CrAl4 [Im-3m, No. 229], spin-unpolarized / r²SCAN / mass density: 2.92 g/cm3 / E_coh: 3.52 eV atom⁻¹
BaSrAu2Sb2 [P-6m2, No. 187] / r2SCAN+rVV10 / mass density: 8.14 g/cm3 / energy relative to competing phases: 29 meV/atom / E_coh: 3.90 eV atom⁻¹ / D(EF): 0.17 per eV per atom
CuBO2 [R-3m] / DD-r2SCANH with spin-orbit coupling / computed electronic band gap: 2.92 eV
Ni2BeP2 [I4/mmm, No. 139] / r²SCAN / net spin moment: 0.00 μB per atom